Simulation summary

WAlO4 (C2/m), Sb substituting for W, 1 in 6; DFT (LDA); calculated widest gap near the Fermi level 1.214 eV; calculated gap between filled and empty levels 0.000 eV
tetragonal LiCuGa₂Se₄ (I-42m); DFT-HSE06; calculated widest gap near the Fermi level 1.599 eV; calculated gap between filled and empty levels 1.599 eV